DFT results

Calculations on Te on Bi's site in LaPdBi (space group F-43m) (in the growth that favours it most) with r²SCAN+rVV10 with HSE06 band edges yield a charge-state +1 formation energy (E_F at the VB maximum) of 0.12 eV and a charge-state 0 formation energy (E_F at the VB maximum) of 0.59 eV.
With HSE06, we obtain for Ca5TeSe4 (001) (space group I4/m) (terminated by Ca5TeSe4 over Ca5TeSe4, from the bulk band edges) an ionization potential of 5.12 eV.
With r²SCAN with HSE06 band edges, we obtain for an O vacancy defect in grossular (Ca3Al2Si3O12) an E_ZPL (hole capture, initial charge 0) of 3.58 eV, an E_rel (h⁺ capture at q = 0) of 1.40 eV, an average phonon energy for hole capture in charge state 0 of 74 meV, a lower limit on the Huang–Rhys factor for hole capture by a center of charge 0 of 18.9, a classical activation energy for non-radiative capture of a hole by the defect with charge 0 of 0.84 eV and a peak emission energy E_em for hole capture at charge 0 (if radiative) of 2.17 eV.
Calculations on a vanadium vacancy defect in BaZn3V2O8(OH)2 (space group R-3m) with r²SCAN with HSE06 band edges (remark: By its imaginary polar vibration the perfect crystal would distort at 0 K, and these numbers are for the undistorted form) yield an E_ZPL (hole capture, initial charge 0) of 2.54 eV, an E_rel (h⁺ capture at q = 0) of 2.08 eV, an average phonon energy for hole capture in charge state 0 of 29 meV and a classical activation energy for non-radiative capture of a hole by the defect with charge 0 of 0.03 eV.